DFT results

When an In atom (bonded to 5 O; 3.42 Å from the defect) at an O vacancy (charge +2; the missing O was bonded to 1 In, 1 Ga and 1 Zn; nearest metals Zn at 2.3 Å, In at 2.6 Å, Ga at 2.7 Å, Zn at 3.2 Å and In at 3.4 Å) in amorphous InGaZnO4 is calculated with r2SCAN (remark: such values missed their lab check, which had only other elements; a learned potential made the glass), the quadrupole coupling C_Q of ¹¹⁵In is 241 MHz and the field-gradient asymmetry η is 0.26.